Mg2Cd2S3Te (space group P3m1), P substituting for Te, 1 in 4; r²SCAN+rVV10; substitution energy: 1.01 eV
Mg2Pd3Si (space group R-3m), Al substituting for Si, 1 in 4; r2SCAN meta-GGA; substitution energy: 0.03 eV
Nb5Te4 (space group I4/m, No. 87), nitrogen dopant on a tellurium site, 1/12 substitution; OFR2 (remark: doubtful: it includes the strain energy of another functional's geometry); substitution energy: 0.28 eV
Zn3MgS4 (space group Cm, No. 8), mercury dopant on a zinc site (site 1 of 3), 1/12 substitution; PET-OMat-S (machine-learned potential); substitution energy: 1.49 eV
Mn2HfSnO6 (space group R3), Ga substituting for Mn (6-fold site), 1 in 8; HSE06 hybrid DFT (remark: doubtful: it includes the strain energy of another functional's geometry); substitution energy: 2.81 eV
A15 CoV3, zinc dopant on a cobalt site, 1/8 substitution; HSE06 hybrid DFT; substitution energy: 0.83 eV
Mo2CaGe2C (space group P4/mmm, No. 123), boron dopant on a carbon site, 1/4 substitution; PET-OMat-S (machine-learned potential); substitution energy: -0.06 eV
CrPd2Au (space group P4/mmm), Ni substituting for Cr, 1 in 8; r2SCAN meta-GGA (remark: doubtful); substitution energy: 0.75 eV
Ge3Si5 (space group I-42m, No. 121), phosphorus dopant on a germanium site (site 1 of 2), 1/12 substitution; r2SCAN meta-GGA; substitution energy: 0.37 eV
BaCaCuAl (space group R3m), Zn substituting for Al, 1 in 7; HSE06 hybrid DFT; substitution energy: 0.02 eV
SnIn2MgAs4 (space group I-42m, No. 121), gallium dopant on a magnesium site, 1/4 substitution; DFT (PBEsol); substitution energy: 0.86 eV
In3ScS6 (space group P2_1/m, No. 11), tin dopant on a scandium site, 1/4 substitution; HSE06 hybrid DFT (remark: doubtful: it includes the strain energy of another functional's geometry); substitution energy: 4.75 eV
fcc iridium, substitutional yttrium atom, 1/27 substitution; PET-OMat-S (machine-learned potential); substitution energy: -0.19 eV
Fe2Al3Si (space group Fd-3m), Ni substituting for Si, 1 in 4; AM05 (remark: doubtful: it includes the strain energy of another functional's geometry); substitution energy: 1.32 eV
Sc3Ir2Ni (space group P-3m1), Co substituting for Ir (site 2 of 3), 1 in 12; DFT (PBEsol); substitution energy: 1.21 eV
Cr4WHf (space group F-43m, No. 216), titanium dopant on a chromium site, 1/16 substitution; r2SCAN meta-GGA; substitution energy: -0.32 eV
Ga3PtRu2 (space group P4/mmm, No. 123), cobalt dopant on a ruthenium site, 1/8 substitution; r²SCAN+rVV10 (remark: doubtful); substitution energy: 0.50 eV
NbIr (space group P4/mmm), Sb substituting for Nb, 1 in 16; DFT-LDA (remark: doubtful: it includes the strain energy of another functional's geometry); substitution energy: 1.18 eV
H2MnOCl2 (space group Pnma, No. 62), nitrogen dopant on an oxygen site, 1/8 substitution; DFT (PBEsol); substitution energy: 3.06 eV
IrHf2 (space group Fd-3m, No. 227), scandium dopant on a hafnium site (6-fold site), 1/16 substitution; DFT (PBEsol); substitution energy: 0.07 eV
rhombohedral perovskite lanthanum aluminate, ruthenium dopant on an aluminum site, 1/8 substitution; r2SCAN meta-GGA (remark: doubtful: the run may have ended in a false, metastable or unconverged electronic or spin state); substitution energy: 6.90 eV
GaIn3Se4 (space group P3m1, No. 156), lead dopant on a gallium site, 1/4 substitution; r²SCAN+D3(BJ); substitution energy: 1.22 eV
Zr3Y5N8 (space group R-3m, No. 166), tantalum dopant on a zirconium site, 1/6 substitution; DFT (PBEsol); substitution energy: 1.54 eV
ZnCa5O6 (space group C2/m, No. 12), sodium dopant on a calcium site (site 3 of 3), 1/20 substitution; DFT (PBEsol); substitution energy: 4.60 eV